Simulation summary

We ran LDA on VSn3S6Se2 [Cm] and found that its computed gap between the highest occupied and lowest unoccupied levels is 0.000 eV.
When the (10-11) surface of Pd2Ni2Zn3 [R-3m] (7.0 Å film) is calculated with HSE06, the computed band-gap energy is 0.0 eV.
When Cd3S2Te [Fdd2] is calculated with r2SCAN, the lattice parameter a is 8.629 Å, the b-axis length is 25.89 Å and the unit-cell edge length c is 12.17 Å.
We ran r2SCAN on Cl substituting for Ge in B20 RuGe [P213] (12.5% Cl) and found that its total magnetization of the cell is 1 μ_B and its largest single-site spin moment (m_max) is 0.202 μ_B.
We ran r2SCAN on the (11-20) Sc4RhInGa2 surface [R-3m] (11.8 Å film) and found that its surface energy σ is 1.1 J/m².
We ran HSE06 on NaCdAs [F-43m] (remark: doubtful: it includes the strain energy of another functional's geometry) and found that its heat of formation is -0.4 eV/atom.
When the Li(i)^× defect in WO3 [P-421m] (32-atom cell, W-rich) is calculated with LDA (remark: doubtful: it includes the strain energy of another functional's geometry), the defect formation enthalpy ΔH_f is -2.3 eV.
When a neutral P interstitial in In3P2Sb [P3m1] (48-atom cell) is calculated with r2SCAN, the maximum change in position of a host atom is 0.213 Å.
We ran rev-vdW-DF2 on OsHBr6 [C2/m] and found that its average DOS within approximately ±0.4 eV of the Fermi level is 0.612 states/eV per atom, its DOS spin polarization near E_F is -9.99 % and its largest single-site spin moment (m_max) is 1.478 μ_B.
When a neutral Li interstitial in Cu2MnSiSe4 [I-42m] (32-atom cell) is calculated with r2SCAN, the maximum change in position of a host atom is 0.100 Å.
We ran PBEsol on the (001) Ca2Pd2In3 surface [C2/m] (13.6 Å film) and found that its computed band-gap energy is 0.0 eV.
We ran r2SCAN on the V(Sc)^× defect in ScZr3N [Pm-3m] (35-atom cell, from the pure elements) and found that its defect formation enthalpy ΔH_f is 2.5 eV.
We ran PBEsol on the (100) Pu surface [Fddd] (9.6 Å film) and found that its work function φ is 3.2 eV.
We ran r2SCAN on Sn substituting for Al (15-fold site) in Fe3Al2Si3 [P-1] (1 in 8) (remark: doubtful) and found that its total magnetization of the cell is 1 μ_B and its largest single-site spin moment (m_max) is 0.994 μ_B.
We ran HSE06 on Pd7SeTe8 [Cm] (far pair) and found that its average DOS within approximately ±0.4 eV of the Fermi level is 0.463 states/eV per atom.
We ran PBEsol on the (100) Ti2VC3 surface [I4/mmm] (9.0 Å film) and found that its work function φ is 4.1 eV.
We ran r2SCAN on the V(Ti)^× defect (site 2 of 2) in WTi3O8 [C2/m] (36-atom cell) and found that its mean outward NN displacement Δr around the defect is 0.144 Å and its maximum change in position of a host atom is 0.210 Å.
When the Ge(Sn) defect (site 5 of 5) in ordered SnS1.8Se0.2 [P3m1] (1 in 15) is calculated with PET-OMat-S+D3(BJ) (machine-learned potential), the energy of substitution is 0.8 eV.
When Cu7Al6 [R-3m] is calculated with SOGGA (remark: doubtful), the average DOS within approximately ±0.4 eV of the Fermi level is 0.308 states/eV per atom.
When a neutral Ag-on-Rh antisite in YRhAuAg [Pmmm] (32-atom cell) is calculated with r2SCAN, the mean outward NN displacement Δr around the defect is 0.035 Å and the maximum change in position of a host atom is 0.118 Å.
When a sheet of PdN2O6 [P21/c] (2 layers) is calculated with r²SCAN+rVV10 (remark: doubtful), the hole eff. mass (directional harmonic avg.) is 3.098 m0.
When the v(V)^× defect (site 1 of 2) in TiV5Sb2 [P-4m2] (32-atom cell) is calculated with PBEsol, the average DOS within approximately ±0.4 eV of the Fermi level is 1.084 states/eV per atom.
When a neutral As vacancy (site 2 of 7) in In7GaPAs7 [P1] (32-atom cell) is calculated with PBEsol (remark: doubtful), the total magnetization of the cell is 0.212 μ_B and the largest single-site spin moment (m_max) is 0.022 μ_B.
We ran r2SCAN on the (010) MoAs2 surface [C2/m] (4.9 Å film) and found that its average nearest-neighbour interatomic distance is 2.555 Å, its geometric slab thickness excluding atomic radii is 3.595 Å and its minimum interatomic distance is 2.508 Å.